Computed values

With LDA, we obtain for a V(Cl)× center (next to 1 Fr and 5 Tl) in FrTl₂Cl₃ in I4/mmm (30-atom cell, μ_i = μ_i(pure element)) (remark: doubtful: it includes the strain energy of another functional's geometry) a ΔE_f of 3.5 eV.
With PBEsol, we obtain for a neutral Co vacancy (site 3 of 13) in Co13Pd in Cm (42-atom cell, Pd-rich) a ΔE_f of 2.2 eV.
With PET-OMat-S (machine-learned potential), we obtain for a neutral Ti-on-Mo antisite (next to 8 Mo) in TiTa2Mo5 in I4/mmm (32-atom cell, from the pure elements) a ΔE_f of 0.0 eV.
With r2SCAN+D4, we obtain for a V(Rb)× center in RbKAuSb in P2₁/m (32-atom cell, μ_i = μ_i(pure element)) a ΔE_f of 1.6 eV.
Calculations on a V(Mo)× center (site 1 of 3) in TiMo₆CrN₈ in P1̄ (32-atom cell, μ_i = μ_i(pure element)) with SevenNet-0 (machine-learned potential) yield a ΔE_f of 1.6 eV.
With PBEsol, we obtain for a Mg(La)× center (next to 12 La) in MgLa₇ in Fm3̄m (Mg-rich case, periodic cell with 32 atoms) a ΔE_f of 0.1 eV.
Calculations on a Si(Ni)× center (10-fold site) in CeNi₉Si₂ in I4₁/amd (24-atom cell, μ_i = μ_i(pure element)) with SCAN+rVV10 (remark: doubtful: it includes the strain energy of another functional's geometry) yield a ΔE_f of -0.8 eV.
With MACE-MPA-0 (machine-learned potential), we obtain for an Al(Ru)× center (next to 4 Al, 1 Nb and 3 Ti) in Ti₂NbRu₆Al₃ in P3̄m1 (36-atom cell, μ_i = μ_i(pure element)) a ΔE_f of 0.8 eV.
With PBEsol, we obtain for an Al(Y)× center in Y₂NiAl₈ in P4/mmm (33-atom cell, μ_i = μ_i(pure element)) a ΔE_f of 2.6 eV.
Calculations on a W(Ti)× center (next to 8 Ti and 6 W) in Ti₃W₅ in C2/m (W-rich case, periodic cell with 24 atoms) with PET-MAD-S 1.6 (machine-learned potential) yield a ΔE_f of -0.4 eV.
With r2SCAN, we obtain for a neutral P-on-Al antisite in Ga3AlP2Sb2 in P3m1 (32-atom cell, from the pure elements) a ΔE_f of 2.1 eV.
Calculations on a Sᵢ× center in Na₂Nb₂Se₃S in P3m1 (32-atom cell, μ_i = μ_i(pure element)) with rev-vdW-DF2 (remark: doubtful: it includes the strain energy of another functional's geometry) yield a ΔE_f of 1.8 eV.
Calculations on a V(Sc)× center (13-fold site) in Sc₄CSe₃ in Cmmm (32-atom cell, μ_i = μ_i(pure element)) with r2SCAN+SOC (remark: doubtful: it includes the strain energy of another functional's geometry) yield a ΔE_f of 3.1 eV.
With r2SCAN, we obtain for a Heᵢ× center in Ba₃Au₂Ge₄ in C2/m (27-atom cell, μ_i = μ_i(pure element)) a ΔE_f of 0.8 eV.
With PBEsol, we obtain for a Fᵢ× center in Rb₂LiCdF₆ in Fm3̄m (40-atom cell, μ_i = μ_i(pure element)) a ΔE_f of 0.6 eV.
With PBEsol, we obtain for a Nb(Fe)× center in Nb₅Fe₄Si₄ in I4/m (26-atom cell, μ_i = μ_i(pure element)) (remark: doubtful: the cells may be in different spin or electronic states, so their differences needn't come from the stated change) a ΔE_f of 1.3 eV.
With PBEsol, we obtain for a neutral Na-on-W antisite in Na2WO4 in Fd-3m (28-atom cell, from the pure elements) (remark: doubtful: the cell, or its vacuum, may be too small for this result) a ΔE_f of 14.6 eV.
Calculations on a neutral N vacancy (next to 1 Hf and 5 Ti) in HfTi4NbN6 in Pm (24-atom cell, from the pure elements) with r2SCAN+SOC (remark: doubtful: it includes the strain energy of another functional's geometry) yield a ΔE_f of 3.0 eV.
With r2SCAN, we obtain for a V(Mg)× center in MgPb₂SnTe₄ in P2/m (32-atom cell, μ_i = μ_i(pure element)) (remark: doubtful) a ΔE_f of 2.1 eV.
Calculations on an Oᵢ× center in TaCuAl₆ in P4/mmm (32-atom cell, μ_i = μ_i(pure element)) with r2SCAN yield a ΔE_f of -3.3 eV.
Calculations on a Ge(Ni)× center in Y₂NiGe₃ in P6/mmm (24-atom cell, μ_i = μ_i(pure element)) with SevenNet-l3i5 (machine-learned potential) yield a ΔE_f of 1.7 eV.
With LDA, we obtain for a Sc(Mg)× center (next to 4 Mg and 4 Zn) in Mg₂ScZn in F4̄3m (32-atom cell, μ_i = μ_i(pure element)) (remark: doubtful: it includes the strain energy of another functional's geometry) a ΔE_f of -0.1 eV.
Calculations on a V(In)× center (site 3 of 5) in In₅PAsSb₃ in Imm2 (30-atom cell, μ_i = μ_i(pure element)) with HSE06 (remark: doubtful: it includes the strain energy of another functional's geometry) yield a ΔE_f of 3.1 eV.
Calculations on a Ga(Mg)× center in MgPd₂Ga in Fm3̄m (32-atom cell, μ_i = μ_i(pure element)) with PBEsol yield a ΔE_f of 0.2 eV.